[r2SCAN+rVV10] monoclinic CuHO6P2 (space group C2/c): copper electric field gradient (Vzz) = -6.87 ×10²¹ V/m², EFG asymmetry (Cu) = 0.33, magnitude of CQ(Cu) = 36.6 MHz, highest nuclear quadrupole resonance frequency of copper = 18.6 MHz, hydrogen electric field gradient (Vzz) = 0.70 ×10²¹ V/m², EFG asymmetry (H) = 0.32
[r2SCAN] Zr4GeC2Bi (space group P-6m2): bismuth electric field gradient (Vzz) = -56.3 ×10²¹ V/m², EFG asymmetry (Bi) = 0.00, magnitude of CQ(Bi) = 574 MHz, highest nuclear quadrupole resonance frequency of bismuth = 95.7 MHz
[r2SCAN+rVV10] Sn7SBr12 (space group R-3): sulfur electric field gradient (Vzz) = 0.42 ×10²¹ V/m², EFG asymmetry (S) = 0.00, magnitude of CQ(S) = 0.704 MHz, highest nuclear quadrupole resonance frequency of sulfur = 0.352 MHz
[r2SCAN+U] monoclinic F6FeSnZn (space group C2): tin electric field gradient (Vzz) = 2.11 ×10²¹ V/m², EFG asymmetry (Sn) = 0.90
[r2SCAN] orthorhombic CeCu5Sn (space group Pnma): tin electric field gradient (Vzz) = -7.98 ×10²¹ V/m², EFG asymmetry (Sn) = 0.08
[r2SCAN+rVV10] monoclinic Br3GaInTl (space group P21/m): thallium electric field gradient (Vzz) = -4.89 ×10²¹ V/m², EFG asymmetry (Tl) = 0.11, indium electric field gradient (Vzz) = -6.95 ×10²¹ V/m², EFG asymmetry (In) = 0.52, magnitude of CQ(In) = 130 MHz, highest nuclear quadrupole resonance frequency of indium = 21.2 MHz
[r2SCAN] AgIn (space group P-6m2): silver electric field gradient (Vzz) = -0.97 ×10²¹ V/m², EFG asymmetry (Ag) = 0.00, indium electric field gradient (Vzz) = -8.24 ×10²¹ V/m², EFG asymmetry (In) = 0.00, magnitude of CQ(In) = 154 MHz, highest nuclear quadrupole resonance frequency of indium = 25.6 MHz
[r2SCAN+rVV10] K3Y2USe6 (space group C2/m): yttrium electric field gradient (Vzz) = 0.95 ×10²¹ V/m², EFG asymmetry (Y) = 0.00
[r2SCAN+U] triclinic HgMnO3 (space group P-1): manganese electric field gradient (Vzz) = -1.30 ×10²¹ V/m², EFG asymmetry (Mn) = 0.95, magnitude of CQ(Mn) = 10.4 MHz, highest nuclear quadrupole resonance frequency of manganese = 2.77 MHz
[r2SCAN] CrIr3 (space group P63/mmc): chromium electric field gradient (Vzz) = -0.68 ×10²¹ V/m², EFG asymmetry (Cr) = 0.00, magnitude of CQ(Cr) = 2.47 MHz, highest nuclear quadrupole resonance frequency of chromium = 1.23 MHz
[r2SCAN] orthorhombic CoRh2Zr6 (space group Amm2): cobalt electric field gradient (Vzz) = 4.64 ×10²¹ V/m², EFG asymmetry (Co) = 0.82, magnitude of CQ(Co) = 47.1 MHz, highest nuclear quadrupole resonance frequency of cobalt = 9.36 MHz, rhodium electric field gradient (Vzz) = -14.0 ×10²¹ V/m², EFG asymmetry (Rh) = 0.78
[r2SCAN] tetragonal FeNb4Si (space group I422): niobium electric field gradient (Vzz) = 4.55 ×10²¹ V/m², EFG asymmetry (Nb) = 0.83, magnitude of CQ(Nb) = 35.2 MHz, highest nuclear quadrupole resonance frequency of niobium = 5.53 MHz, iron electric field gradient (Vzz) = -1.08 ×10²¹ V/m², EFG asymmetry (Fe) = 0.58
[r2SCAN+rVV10] tetragonal AgCu2SbTe4 (space group I-42m): antimony electric field gradient (Vzz) = 0.86 ×10²¹ V/m², EFG asymmetry (Sb) = 0.00, magnitude of CQ(Sb) = 11.3 MHz, highest nuclear quadrupole resonance frequency of antimony = 3.38 MHz, tellurium electric field gradient (Vzz) = 56.5 ×10²¹ V/m², EFG asymmetry (Te) = 0.01
[r2SCAN] cubic FeIrNb6 (space group Pm-3): niobium electric field gradient (Vzz) = 11.4 ×10²¹ V/m², EFG asymmetry (Nb) = 0.24, magnitude of CQ(Nb) = 88.6 MHz, highest nuclear quadrupole resonance frequency of niobium = 14.7 MHz, iron electric field gradient (Vzz) = 0.00 ×10²¹ V/m², iridium electric field gradient (Vzz) = 0.00 ×10²¹ V/m²
[r2SCAN] orthorhombic CoIrRu4 (space group Amm2): cobalt electric field gradient (Vzz) = -0.59 ×10²¹ V/m², EFG asymmetry (Co) = 0.81, magnitude of CQ(Co) = 6.00 MHz, highest nuclear quadrupole resonance frequency of cobalt = 1.20 MHz
[r2SCAN+rVV10] triclinic C18H20Li2O12 (space group P-1): lithium electric field gradient (Vzz) = 0.137 ×10²¹ V/m², EFG asymmetry (Li) = 0.45, magnitude of CQ(Li) = 0.133 MHz, highest nuclear quadrupole resonance frequency of lithium = 0.068 MHz
[r2SCAN+rVV10] monoclinic BiInNa2Te4 (space group P2/m): bismuth electric field gradient (Vzz) = 3.72 ×10²¹ V/m², EFG asymmetry (Bi) = 0.01, magnitude of CQ(Bi) = 38.0 MHz, highest nuclear quadrupole resonance frequency of bismuth = 6.33 MHz, indium electric field gradient (Vzz) = -0.63 ×10²¹ V/m², EFG asymmetry (In) = 0.49
[r2SCAN] orthorhombic ClF2La (space group Cmcm): lanthanum electric field gradient (Vzz) = 14.2 ×10²¹ V/m², EFG asymmetry (La) = 0.09, magnitude of CQ(La) = 70.6 MHz, highest nuclear quadrupole resonance frequency of lanthanum = 15.1 MHz, chlorine electric field gradient (Vzz) = -5.35 ×10²¹ V/m², EFG asymmetry (Cl) = 0.88
[r2SCAN+rVV10] rhombohedral Br3Cl3CsNb (space group R3m): cesium electric field gradient (Vzz) = -0.92 ×10²¹ V/m², EFG asymmetry (Cs) = 0.00, magnitude of CQ(Cs) = 0.076 MHz, highest nuclear quadrupole resonance frequency of cesium = 0.016 MHz, niobium electric field gradient (Vzz) = -0.112 ×10²¹ V/m², EFG asymmetry (Nb) = 0.00
[r2SCAN] monoclinic C4SSr5 (space group Cm): sulfur electric field gradient (Vzz) = -2.20 ×10²¹ V/m², EFG asymmetry (S) = 0.56, magnitude of CQ(S) = 3.69 MHz, highest nuclear quadrupole resonance frequency of sulfur = 1.94 MHz
[r2SCAN] orthorhombic NbPTa (space group Pnma): tantalum electric field gradient (Vzz) = -7.32 ×10²¹ V/m², EFG asymmetry (Ta) = 0.57, magnitude of CQ(Ta) = 561 MHz, highest nuclear quadrupole resonance frequency of tantalum = 116 MHz, niobium electric field gradient (Vzz) = -1.10 ×10²¹ V/m², EFG asymmetry (Nb) = 0.22
[r2SCAN+U] triclinic Ca2O6TaV (space group P-1): calcium electric field gradient (Vzz) = -2.51 ×10²¹ V/m², EFG asymmetry (Ca) = 0.41, magnitude of CQ(Ca) = 2.48 MHz, highest nuclear quadrupole resonance frequency of calcium = 0.522 MHz, tantalum electric field gradient (Vzz) = -7.43 ×10²¹ V/m², EFG asymmetry (Ta) = 0.22
[r2SCAN] tetragonal Al3La2SiZn4 (space group P-4m2): lanthanum electric field gradient (Vzz) = 4.53 ×10²¹ V/m², EFG asymmetry (La) = 0.71, magnitude of CQ(La) = 22.5 MHz, highest nuclear quadrupole resonance frequency of lanthanum = 4.57 MHz, silicon electric field gradient (Vzz) = -3.45 ×10²¹ V/m², EFG asymmetry (Si) = 0.00
[r2SCAN] KB3SeO7 (space group P21/c): potassium electric field gradient (Vzz) = -1.31 ×10²¹ V/m², EFG asymmetry (K) = 0.95, magnitude of CQ(K) = 1.91 MHz, highest nuclear quadrupole resonance frequency of potassium = 1.09 MHz, selenium electric field gradient (Vzz) = -37.9 ×10²¹ V/m², EFG asymmetry (Se) = 0.23
[r2SCAN+U] monoclinic CuMgO7P2 (space group C2): copper electric field gradient (Vzz) = -21.8 ×10²¹ V/m², EFG asymmetry (Cu) = 0.04, magnitude of CQ(Cu) = 116 MHz, highest nuclear quadrupole resonance frequency of copper = 57.9 MHz, magnesium electric field gradient (Vzz) = 2.67 ×10²¹ V/m², EFG asymmetry (Mg) = 0.20
[r2SCAN+U] rhombohedral BiCr2O6Sc (space group R3): bismuth electric field gradient (Vzz) = 14.4 ×10²¹ V/m², EFG asymmetry (Bi) = 0.00, magnitude of CQ(Bi) = 147 MHz, highest nuclear quadrupole resonance frequency of bismuth = 24.6 MHz, scandium electric field gradient (Vzz) = 2.84 ×10²¹ V/m², EFG asymmetry (Sc) = 0.00
[r2SCAN+rVV10] orthorhombic BBa3PS7 (space group Pnma): boron electric field gradient (Vzz) = 2.48 ×10²¹ V/m², EFG asymmetry (B) = 0.13, magnitude of CQ(B) = 2.43 MHz, highest nuclear quadrupole resonance frequency of boron = 1.22 MHz, phosphorus electric field gradient (Vzz) = -0.31 ×10²¹ V/m², EFG asymmetry (P) = 0.81
[r2SCAN+rVV10] tetragonal Br6Cs3In (space group P42/m): indium electric field gradient (Vzz) = -2.26 ×10²¹ V/m², EFG asymmetry (In) = 0.19, magnitude of CQ(In) = 42.2 MHz, highest nuclear quadrupole resonance frequency of indium = 7.01 MHz
[r2SCAN] monoclinic Ag3SbSe6Y2 (space group C2/m): yttrium electric field gradient (Vzz) = 1.75 ×10²¹ V/m², EFG asymmetry (Y) = 0.05, antimony electric field gradient (Vzz) = 2.47 ×10²¹ V/m², EFG asymmetry (Sb) = 0.77, magnitude of CQ(Sb) = 32.4 MHz, highest nuclear quadrupole resonance frequency of antimony = 8.91 MHz
[r2SCAN] tetragonal Sb3ZnZr2 (space group P-4m2): zirconium electric field gradient (Vzz) = 2.06 ×10²¹ V/m², EFG asymmetry (Zr) = 0.00, magnitude of CQ(Zr) = 8.76 MHz, highest nuclear quadrupole resonance frequency of zirconium = 2.63 MHz, zinc electric field gradient (Vzz) = -0.55 ×10²¹ V/m², EFG asymmetry (Zn) = 0.00
[r2SCAN+rVV10] monoclinic AsO4P (space group P21/m): arsenic electric field gradient (Vzz) = -26.3 ×10²¹ V/m², EFG asymmetry (As) = 0.24, magnitude of CQ(As) = 198 MHz, highest nuclear quadrupole resonance frequency of arsenic = 100 MHz, phosphorus electric field gradient (Vzz) = -3.41 ×10²¹ V/m², EFG asymmetry (P) = 0.95
[r2SCAN] rhombohedral BiMg2Pd4Sn (space group R-3m): bismuth electric field gradient (Vzz) = 5.06 ×10²¹ V/m², EFG asymmetry (Bi) = 0.00, magnitude of CQ(Bi) = 51.6 MHz, highest nuclear quadrupole resonance frequency of bismuth = 8.60 MHz